Crystal & Symmetry & Method & Remark & Maximum zone-center phonon frequency (no LO-TO splitting) [1/cm] \\
\hline
tetragonal Sc-Hf-Ga compound Sc$_2$HfGa & P4/mmm & DFT (PBEsol) & without LO-TO splitting & 209 \\
Ba2CaAu & R3m & PET-MAD-S 1.6 (machine-learned potential) & without LO-TO splitting & 151 \\